{"compound": "monoclinic HfO2", "space_group": "P21/c", "system": "Lu_Hf-Sn_Hf, charge +1, spin 1, about C1 symmetry, nucleus: Hf with 7 O at 2.01 to 2.34 Å, 3.77 Å from the atom with the most spin", "method": "r2SCAN on HSE06 geometries", "remark": "the isotropic part lacks core polarization", "isotropic hyperfine coupling constant of ¹⁷⁷Hf [MHz]": -11.3, "¹⁷⁷Hf anisotropic hyperfine parameter b (A∥ = a + 2b) [MHz]": 0.60}